{"compound": "a-InGaZnO4 surface at a coverage of 6.9 OH/nm²", "system": "band of the O-H stretch of hydrogen-bonded OH bonded to Si (one mode per cell) at the reacting site after the step O-Si(SiCl3)Cl2* + H2O → O-Si(SiCl3)Cl(OH)* + HCl (earlier: Si2Cl6 binds at O-H and loses Cl as HCl; SiCl3 = trichlorosilyl), in-plane cell area of 1.2 nm²", "method": "GGA-PBEsol", "remark": "such values missed their lab check in r2SCAN+rVV10; one small patch, and a learned potential made the glass; another conformer than in r2SCAN+rVV10; the product may have lower forms", "harmonic vibrational wavenumber ν̃ [1/cm]": 2749}
{"compound": "alpha-Al2O3", "space_group": "R-3c", "system": "defect pair of C at the Al position and a vacancy on the Al sublattice, charge +2, C1 but nearly C3 symmetry, local vibrational mode: the 2nd highest of 3", "method": "HSE06 at r2SCAN's lattice", "remark": "its lab check passed, but had no case like this; the ground state's spin is unsure", "ω_harm [1/cm]": 1505}